First-principles data

[r2SCAN] tetragonal CMo2Si2Y in P4/mmm, no. 123: enthalpy of formation = -0.47 eV atom⁻¹
[r²SCAN+rVV10] KNp2I6 in P-31m: enthalpy of formation = -1.36 eV atom⁻¹
[r²SCAN+U] triclinic O3TiV in P1, no. 1: enthalpy of formation = -2.88 eV atom⁻¹
[r2SCAN] tetragonal CrIr12Ru3 in P4/mmm, no. 123: enthalpy of formation = -0.09 eV atom⁻¹
[r2SCAN] cubic Fe2GaTa in Fm-3m, no. 225: enthalpy of formation = -0.15 eV atom⁻¹
[r2SCAN] Y2Ir4AlSi3 in P-4m2: enthalpy of formation = -1.13 eV atom⁻¹
[r2SCAN] tetragonal AuBaIn2Sn in I4mm, no. 107: enthalpy of formation = -0.63 eV atom⁻¹
[r2SCAN] triclinic Ag3CuIn in P-1, no. 2: enthalpy of formation = 0.02 eV atom⁻¹
[r2SCAN] Ac4PdO7 in C2/m: enthalpy of formation = -3.14 eV atom⁻¹
[r2SCAN] orthorhombic CaIr2Zn5 in Immm, no. 71: enthalpy of formation = -0.27 eV atom⁻¹
[r²SCAN+rVV10] TlPb2PuCl8 in Pmmm: enthalpy of formation = -1.73 eV atom⁻¹
[r2SCAN] cubic Sc7Y in Fm-3m, no. 225: enthalpy of formation = 0.09 eV atom⁻¹
[r²SCAN+U] tetragonal FeGe2O8Pa in I-4m2, no. 119: enthalpy of formation = -2.34 eV atom⁻¹
[r²SCAN+rVV10] TlPb2BrCl4 in C2/m: enthalpy of formation = -1.30 eV atom⁻¹
[r²SCAN+rVV10] monoclinic C6H6AgN3O4 in P21/c, no. 14: enthalpy of formation = -0.41 eV atom⁻¹
[r2SCAN] rhombohedral MgO24Rh3S6 in R3, no. 146: enthalpy of formation = -1.35 eV atom⁻¹